First-principles data

formula & case & functional & remark & result \\
\hline
two MoSSe layers stacked halfway between AbA BcB and AbA CaC, the top one Se-Mo-S and the bottom one S-Mo-Se from below & anion sites in capitals, lowest plane first, at a biaxial strain of -2% & DFT (LDA) & not checked against measurements & energy relative to AbA BcB stacking 15.38 meV per unit cell; interlayer distance between facing atomic planes 3.288 Å \\
bilayer of H-WSeTe (Se-W-Te from the bottom) in AbA CaC stacking & sites labeled bottom to top, uppercase for anions and lowercase for cations & r²SCAN+rVV10 & not checked against measurements & energy relative to AbA BcB stacking 6.95 meV per unit cell; out-of-plane potential difference (top minus bottom, in vacuum) 1440.7 mV; electron transfer from the bottom layer to the top layer 2.00 ×10¹² cm⁻² \\
two WSSe layers stacked halfway between AbA BcB and AbA CaC, the top one Se-W-S and the bottom one S-W-Se from below & anion sites in capitals, lowest plane first, at a biaxial strain of +4% & optB86b-vdW & not checked against measurements; sensitive to the choice of valence shells & energy relative to AbA BcB stacking 16.75 meV per unit cell; interlayer distance between facing atomic planes 3.304 Å \\